Computed values

Crystal; Symmetry; Case; Theory; Remark; Result
trigonal Zn2Al7; P-31m, no. 162; (10-10) slab, 4.2 Å slab; r2SCAN+D3(BJ); -; mean density of states in a window of roughly ±0.2 eV centred on E_F 0.372 states/eV per atom
Pb2AsI; R3m; neutral H interstitial, 28-atom cell; HSE06; -; mean density of states in a window of roughly ±0.4 eV centred on E_F 0.136 states/eV per atom
monoclinic Pd7Au5; C2/m, no. 12; -; r2SCAN+rVV10+SOC; doubtful: it includes the strain energy of another functional's geometry; ΔH_f -0.07 eV/atom
monoclinic Sn6Se11S; Cm, no. 8; -; HSE06+D3(BJ); doubtful: it includes the strain energy of another functional's geometry; ΔH_mix relative to SnS2 (R-3m) and SnSe2 (R-3m) 2.830 meV atom⁻¹
Nb4Pd5; I4/mmm; neutral Nb vacancy, 27-atom cell, Nb-rich; PET-MAD-S 1.6 (machine-learned potential); -; formation energy 1.56 eV
hexagonal SrMg6Zn4; P-6m2, no. 187; substitutional Pb on the Mg site (Pb_Mg) (12-fold site), 1 out of 18; PET-OMat-S (machine-learned potential); -; energy of substitution 0.05 eV
Ta3W3Mo2; Amm2; neutral Ta vacancy (next to 2 Mo, 2 Ta and 4 W), 32-atom cell; HSE06; -; mean density of states in a window of roughly ±0.4 eV centred on E_F 0.532 states/eV per atom
orthorhombic CaMgIn; Pnma, no. 62; -; MACE-MPA-0 (machine-learned potential); -; bulk modulus K 32 GPa
monoclinic SnGe6Si; Cm, no. 8; neutral Ge monovacancy (V_Ge) (site 6 of 6), 32-atom supercell; HSE06; -; "theoretical largest energy gap near the Fermi level 0.393 eV; theoretical highest occupied to lowest unoccupied eigenvalue gap 0.393 eV"
GaAlSb2; P-4m2; Ge substituting for Ga (site 1 of 2), 1 in 6; r2SCAN+rVV10; -; "theoretical largest energy gap near the Fermi level 0.416 eV; theoretical highest occupied to lowest unoccupied eigenvalue gap 0.000 eV"
orthorhombic TeSeO4; Pmc21, no. 26; -; MACE-MPA-0+D3(BJ) (machine-learned potential); doubtful: it relaxed to a cell whose proportions differ from the given one's by over 8%; ΔH_f -1.06 eV/atom
tetragonal Zr2AuAg; I4/mmm, no. 139; (1 0 0) slab, 4.2 Å slab; HISS; doubtful: it includes the strain energy of another functional's geometry; surface energy 1.42 J/m^2